Calculated properties

Within r²SCAN, PtNiSi₂ (Pmc2₁, #26) (biaxial ε∥ = -1.5%, (001) plane) is found to have a Fermi-level density of states of 0.212 states/eV per atom, an E(ε) − E(0) of 6.292 meV per atom and an average in-plane stress (tensile positive) of -5.045 GPa.